Calculated properties

## Zn$_{2}$HgS$_{2}$Se (space group R3m, #160), neutral S vacancy defect (next to 1 Hg and 3 Zn), 24-atom supercell, elemental reference states
r²SCAN results
formation energy: 2.3 eV